Simulation summary

crystal & space group & case & functional & remark & Eem for electron capture at q = -2 (vertical, if radiative) [eV] & vertical optical ionization energy, electron to the conduction band, initial charge state -3 [eV] & classical (Franck-Condon) emission energy for radiative hole capture at charge -3 [eV] & vertical photoionisation energy for hole release from charge state -2 [eV] \\
\hline
β-silicon nitride & P63/m, no. 176 & Ir_{i}, spin-polarized, total moment 1 μB at charge state -2 and 0 μB at charge state -3, not the lowest-energy structure but a metastable one at charge state -3 & HISS & one charge is never the lowest (negative U); such values missed their lab check & 0.68 & 2.21 & 4.41 & 5.95 \\